With r2SCAN+rVV10, we obtain for the reaction Mo(cht)(CO)3 → Mo(cht)(CO)2* + CO (Mo(cht)(CO)3 = tricarbonyl(cycloheptatriene)molybdenum) at a full inhibitor layer of bis(dimethylamino)dimethylsilane (bound by SiMe2(NMe2)2 + H* → SiC4H12N* + C2H7N; 2.1 per nm²), less one molecule per cell, on a-SiO2 with a surface OH coverage of 4.1 per nm² (in-plane cell area 1.45 nm²) (remark: an unconfirmed saddle; one patch of a glass that a learned potential made; the reference layer relaxed to a lower form; the slab has a lower form) a Bader charge of the reacting O atom at the transition state of -1.67 e, a Bader charge of the reacting Mo atom at the transition state of 1.34 e and a Bader charge of the reacting C atom at the transition state of 1.16 e.

Calculations on the reaction O-H* + Hf(NMe2)4 → O-Hf(NMe2)3* + HNMe2 (Hf(NMe2)4 = tetrakis(dimethylamido)hafnium) at a full inhibitor layer of iodoethane (bound by EtI → C2H5* + I*; 1.7 per nm²), less one molecule per cell, on amorphous HfO2 with 6.7 OH per nm² (1.19 nm² cell) with r2SCAN+rVV10 (remark: one patch of a glass that a learned potential made; other bonds change too) yield a Bader charge of the reacting O atom at the transition state of -1.39 e, a Bader charge of the reacting H atom at the transition state of 0.60 e, a Bader charge of the reacting Hf atom at the transition state of 2.46 e and a Bader charge of the reacting N atom at the transition state of -1.27 e.